BeBaPH (P3m1) by r²SCAN → calculated lowest direct bandgap 2.390 eV
Ta2ZrHfSe8, neutral Se-site vacancy (next to 2 Hf and 1 Ta) in a sheet, 36-atom cell by GGA-PBEsol → near-Fermi-level density of states (DOS, window half-width ≈ 0.4 eV) 0.348 states/eV per atom